According to G0W0@r2SCAN, with spin-orbit coupling where it matters, averaged at 300 K, over all directions, ilmenite-type LiAsO3 (R-3, no. 148) has a ⟨m_h*⟩ (G₀W₀) of 4.50 mₑ.

According to G0W0@r2SCAN, with spin-orbit coupling where it matters, averaged at 300 K, over all directions, HfGe3O8 (C2/m, no. 12) (start: r²SCAN, carriers: holes) has a ⟨m_h*⟩ (G₀W₀) of 1.75 mₑ.

At the G0W0@HSE06, with spin-orbit coupling where it matters, averaged at 300 K, over all directions level, PaCoGe (F-43m, no. 216) (start: HSE06, carriers: holes) shows a ⟨m_h*⟩ (G₀W₀) of 0.59 mₑ.

At the G0W0@r2SCAN, with spin-orbit coupling where it matters, averaged at 300 K, over all directions level, Al2Ge4O9 (R3, no. 146) (start: r²SCAN, carriers: holes) shows a ⟨m_h*⟩ (G₀W₀) of 0.61 mₑ.

At the G0W0@r2SCAN, with spin-orbit coupling where it matters, averaged at 300 K, over all directions level, Sr3PbSeS3 (P4/mmm) shows a ⟨m_h*⟩ (G₀W₀) of 0.17 mₑ.

At the G0W0@r2SCAN, with spin-orbit coupling where it matters, averaged at 300 K, over all directions level, SrIn2AsP (P6_3mc, no. 186) (start: r²SCAN, carriers: holes) shows a ⟨m_h*⟩ (G₀W₀) of 0.17 mₑ.

According to G0W0@r2SCAN, with spin-orbit coupling where it matters, averaged at 300 K, over all directions, ordered Mg0.5Zn0.5As (Pca2_1, no. 29) (start: r²SCAN, carriers: holes) has a ⟨m_h*⟩ (G₀W₀) of 0.33 mₑ.

According to G0W0@r2SCAN, with spin-orbit coupling where it matters, averaged at 300 K, over all directions, SiC (P6_3, no. 173) (start: r²SCAN, carriers: holes) has a ⟨m_h*⟩ (G₀W₀) of 1.07 mₑ. Experiment gives SiC (phase not stated) a hole mass of 1 m_e.

According to G0W0@r2SCAN, with spin-orbit coupling where it matters, averaged at 300 K, over all directions, Tl2Si2O5 (Pbcn, no. 60) (start: r²SCAN, carriers: holes) has a ⟨m_h*⟩ (G₀W₀) of 1.00 mₑ.

According to G0W0@r2SCAN, with spin-orbit coupling where it matters, averaged at 300 K, over all directions, W7Te12S14 (P3, no. 143) (start: r²SCAN, carriers: holes) has a ⟨m_h*⟩ (G₀W₀) of 0.88 mₑ.

At the G0W0@r2SCAN, with spin-orbit coupling where it matters, averaged at 300 K, over all directions level, PbMgSc4S8 (F-43m, no. 216) (start: r²SCAN, carriers: holes) shows a ⟨m_h*⟩ (G₀W₀) of 0.69 mₑ.

According to G0W0@r2SCAN, with spin-orbit coupling where it matters, averaged at 300 K, over all directions, ZnSnP2 (Pmc2_1, no. 26) (start: r²SCAN, carriers: holes) has a ⟨m_h*⟩ (G₀W₀) of 0.67 mₑ.